At the PBEsol (partly with r2SCAN force constants) + T-matrix and Boltzmann transport level, the As<sub>Ga</sub> defect in ZnInGaO<sub>4</sub> (IGZO) in R3m, #160 (ordered cell, neutral defect density 1e20 cm⁻³) (remark: the same calculation in r2SCAN missed its lab check; the real, disordered material conducts heat much less well) shows a mean phonon-defect scattering rate (0.5 THz) of 0.070 ns⁻¹, a mean phonon-defect scattering rate (1 THz) of 1.4 ns⁻¹, a mean phonon-defect scattering rate (1.5 THz) of 13 ns⁻¹, a mean phonon-defect scattering rate (2 THz) of 110 ns⁻¹, a mean phonon-defect scattering rate (3 THz) of 74 ns⁻¹ and a mean phonon-defect scattering rate (4 THz) of 52 ns⁻¹.